Computed values

Crystal & Case & Theory & Remark & Result \\
\hline
a-Ga-Zn-O (Ga:Zn = 1:5) containing an H_i defect & 150-atom sample no. 3, Fermi level at the conduction band minimum, against ½H2 & r2SCAN & a learned potential made the glass; not checked against measurements & formation energy of the energetically most favourable site, charge +1 -0.84 eV; minimum E_form over sites (q = -1, non-hydride structures omitted at q = -1) 0.64 eV; formation energy of a hydroxyl with two nearby trapped electrons at the most stable site in charge state -1 0.42 eV \\
interstitial H in amorphous InGaZnO4 of low density (5.53 g/cm³) & 168-atom sample no. 7, Fermi level at the conduction band minimum, against ½H2 & DD-PBE0 & a learned potential made the glass; not checked against measurements & formation energy of the energetically most favourable site, charge +1 -0.56 eV; minimum E_form over sites (q = -1, non-hydride structures omitted at q = -1) -0.38 eV \\
an O vacancy in amorphous In-Ga-Zn oxide (In:Ga:Zn = 1:4:1) & 174-atom sample no. 8, Fermi level at the conduction band minimum, against ½O2 & DD-PBE0 & a learned potential made the glass; not checked against measurements & formation energy of the energetically most favourable site, charge +2 3.83 eV; formation energy of the energetically most favourable site, charge 0 2.71 eV \\
amorphous indium gallium zinc oxide (In:Ga:Zn = 5:1:6 in atomic ratio) with interstitial hydrogen & 162-atom sample no. 1, Fermi level at the conduction band minimum, against ½H2 & HSE06 & a learned potential made the glass; not checked against measurements & formation energy of the energetically most favourable site, charge +1 -1.26 eV; minimum E_form over sites (q = -1, non-hydride structures omitted at q = -1) 1.05 eV \\
an O vacancy in amorphous In-Ga-Zn oxide (In:Ga:Zn = 4:2:3) & 168-atom sample no. 6, Fermi level at the conduction band minimum, against ½O2 & DD-PBE0 & a learned potential made the glass; not checked against measurements; corrected for the glass's own relaxation & formation energy of the energetically most favourable site, charge +2 2.71 eV \\
amorphous indium gallium zinc oxide (In:Ga:Zn = 1:3:2 in atomic ratio) with interstitial hydrogen & 168-atom sample no. 2, Fermi level at the conduction band minimum, against ½H2 & HISS & a learned potential made the glass; not checked against measurements; includes a lasting rearrangement of the glass & formation energy of a hydroxyl with two nearby trapped electrons at the most stable site in charge state -1 0.03 eV \\
an O vacancy in amorphous In-Ga-Zn oxide (In:Ga:Zn = 4:1:1) & 174-atom sample no. 5, Fermi level at the conduction band minimum, against ½O2 & r2SCAN & a learned potential made the glass; not checked against measurements; corrected for the glass's own relaxation & formation energy of the energetically most favourable site, charge +2 1.39 eV \\
amorphous indium gallium zinc oxide (In:Ga:Zn = 3:2:1 in atomic ratio) with interstitial hydrogen & 174-atom sample no. 1, Fermi level at the conduction band minimum, against ½H2 & r2SCAN & a learned potential made the glass; not checked against measurements; includes a lasting rearrangement of the glass & formation energy of a hydroxyl with two nearby trapped electrons at the most stable site in charge state -1 0.13 eV \\
an O vacancy in amorphous In-Zn oxide (In:Zn = 1:2) & 156-atom sample no. 1, Fermi level at the conduction band minimum, against ½O2 & HSE06 & a learned potential made the glass; not checked against measurements & formation energy of the energetically most favourable site, charge +2 1.66 eV; formation energy of the energetically most favourable site, charge 0 2.63 eV \\
amorphous indium gallium zinc oxide (In:Ga:Zn = 3:1:1 in atomic ratio) with interstitial hydrogen & 168-atom sample no. 2, Fermi level at the conduction band minimum, against ½H2 & HSE06 & a learned potential made the glass; not checked against measurements & formation energy of the energetically most favourable site, charge +1 -1.35 eV; minimum E_form over sites (q = -1, non-hydride structures omitted at q = -1) 1.01 eV \\
oxygen vacancy in amorphous mixed Ga–Zn oxide, metal ratio Ga:Zn = 2:1 & 168-atom sample no. 6, Fermi level at the conduction band minimum, against ½O2 & HSE06 (relaxed in HSE06) & a learned potential made the glass; not checked against measurements; corrected for the glass's own relaxation & formation energy of the energetically most favourable site, charge 0 2.54 eV \\
amorphous indium gallium zinc oxide (In:Ga:Zn = 2:1:1 in atomic ratio) with interstitial hydrogen & 171-atom sample no. 6, Fermi level at the conduction band minimum, against ½H2 & HISS & a learned potential made the glass; not checked against measurements & formation energy of the energetically most favourable site, charge +1 -0.85 eV; minimum E_form over sites (q = -1, non-hydride structures omitted at q = -1) 0.86 eV; formation energy of a hydroxyl with two nearby trapped electrons at the most stable site in charge state -1 0.73 eV \\